crystal & space group & system & functional & remark & D(E) averaged from about 0.2 eV below to about 0.2 eV above E$_F$ [states/eV per atom] \\
\hline
AgInBi & F-43m, no. 216 & (110) surface plane, 12.0 Å thick film & PBEsol+D3(BJ) & doubtful & 0.574 \\